Calculated properties

[SCAN] CsMoTeO6 (P312, No. 149): DOS within ~0.2 eV of E_F = 0.197 states/eV per atom
[r²SCAN] V6WPd (Pmmm, No. 47): ρ_calc = 9.040 g/cm^3, average nearest-neighbour interatomic distance = 2.581 angstrom